Q: What does r²SCAN+rVV10 give for strontium-doped Hf₀.₅Zr₀.₅O₂, antipolar orthorhombic phase (Pbca), 3.12% of cation sites doped, 1.56% of oxygen sites vacant as compensation (epitaxial constraint: polar phase (111), biaxial strain -2%, orientation of lowest energy for this phase, 1 SQS, Zr₁₆Hf₁₅SrO₆₃)?
A: The average Bader charge per Sr atom is 1.59 e, the average Bader charge per Hf atom is 2.72 e, the average Bader charge per Zr atom is 2.68 e and the average Bader charge per O atom is -1.35 e.